| Crystal | Functional | Surface energy [J/m²] | Mean surface stress [N/m] | Distance to a phase boundary [eV] | Segregation energy [eV] |
|---|---|---|---|---|---|
| Ge in the Si(001) surface at a strain of +4% and Sb chemical potential Δμ = −0.03 eV | r2SCAN | 0.304 | 0.242 | 1 | -0.0528 |